Calculated properties

Ga6NSbP2As2 in Pm | DFT-HSE06 (remark: doubtful: it includes the strain energy of another functional's geometry) | ΔH_mix relative to Ga6NP3As2 (Pm) and Ga6NSb3As2 (Pm) 22.77 meV atom⁻¹
La6PdPt3Ge4 in C2 | DFT-r2SCAN | ΔE_f -1.05 eV/atom
SrMg2F6 in P-31m, Cu substituting for Mg, 1 in 6 | DFT-HSE06 | cell parameter a 5.272 angstrom | cell parameter along the c axis 5.206 angstrom | mean distance between the dopant and its 6 nearest neighbours 2.035 angstrom | volumetric strain based on volume per atom 0.707 %
Mg2CuAl in P4mm, (110) surface, 4.2 Å film | DFT-PBEsol | E_surf 0.97 J/m²